Computed values

RbK2TbV2O8 (0001) in #164; band alignment in G0W0 (on r2SCAN's bands) (remark: 4f levels left out); ionisation energy by G0W0 at the most stable face: 7.57 eV; electron affinity by G0W0 at the most stable face: 1.56 eV
zinc titanium nitride in #33, Sc_Ti; r2SCAN, against HSE06's band edges; defect's donor level, below the conduction-band bottom: 3.04 eV; defect's acceptor level, above the valence-band top: 0.51 eV; defect's deepest level, from the nearer band edge: 0.51 eV
Zr3GaO (zirconium gallium oxide) in #63; r2SCAN meta-GGA; elongation of the equilibrium shape: 1.11; flatness of the equilibrium shape: 1.07; share of the equilibrium shape on its main form of face: 33 %; mean surface energy of the equilibrium shape: 1.748 J/m²; formation energy of a 5 nm particle: -1.267 eV per atom; sphericity of the equilibrium shape: 0.94
Fe13Ge2 (iron germanide) in #12, (20-1) slab; r2SCAN meta-GGA; work function: 3.7 eV
ordered Mg0.5Cd0.5GeP2 in #82; a calculation of effective masses (r2SCAN on HSE06's structure, without spin-orbit coupling); electron mass in the lightest direction: 0.36 mₑ; electron mass in the heaviest direction: 0.41 mₑ; density-of-states mass of the electrons: 1.37 mₑ; electrons' distance to the next band at their edge: 0.44 eV; electrons' least distance to the next band, among the states near their edge: 0.00 eV; distance from the electrons' edge to the other spin's: 0.00 eV
ordered CuTe0.75Se0.25 in #25; r2SCAN meta-GGA; density: 6.47 g/cm³; energy above competing phases: 34 meV/atom; cohesive energy: 3.20 eV/atom; states at Fermi level: 0.39 per eV per atom
antiperovskite La3InO in Pm-3m; r2SCAN meta-GGA; formation energy: -1.6 eV per atom
Ag6ZnGa in P4/mmm, (112) surface; RPBE; adsorption energy of whole O2 in RPBE: -0.41 eV
Pd5Se4 (palladium selenide) in #14, (10-2) slab; r2SCAN meta-GGA (remark: on (10−2), O next to Pd, H to Se); barrier to splitting adsorbed H2O in r2SCAN: 1.69 eV; barrier to splitting gaseous H2O in r2SCAN: 1.22 eV; energy of H2O's fragments side by side in r2SCAN: 1.10 eV; transition-state energy for splitting H2O in r2SCAN: 1.216 eV
TaWB2 (tantalum tungsten boride) in #38, (001) slab, slab: large; RPBE; adsorption energy of O by RPBE: -0.548 eV
samaria in #71; HSE06 hybrid DFT (remark: 4f levels left out); computed band gap: 4.7 eV [experiment: Sm2O3 (cubic, Ia-3): band gap 5.0 eV]
SmNiSi3 (samarium nickel silicide) in #107; r2SCAN meta-GGA; bulk modulus: 122 GPa